First-principles data

crystal	system	functional	isotropic ¹⁴N hfcc [MHz]	axial part b of the ¹⁴N hyperfine interaction (A∥ = a_iso + 2b) [MHz]	¹⁴N quadrupole coupling constant e²qQ/h [MHz]	quadrupolar asymmetry parameter η_Q	integrated spin magnetization in the atom's Voronoi volume [electrons]	s-projected spin magnetization within the atom's PAW sphere [electrons]
AlN	Pt_Al, charge +2, spin 1/2, about Cs symmetry, nucleus: N with 3 Al at 1.90 to 1.95 Å and 1 Pt at 1.97 Å, 1.97 Å from the atom with the most spin, mean of 2 alike	HSE06	11.1	10.9	3.54	0.45	0.196	0.006